Calculated properties

amorphous InGaZnO4 with a low mass density of 4.75 g cm⁻³, O atom (bonded to 2 In and 1 Zn at 1.91 to 2.10 Å), pristine structure from quench run 7; r2SCAN meta-GGA (remark: such values missed their lab check; a learned potential made the glass); ¹⁷O quadrupole coupling constant (C_Q): 4.74 MHz; electric field gradient asymmetry parameter: 0.27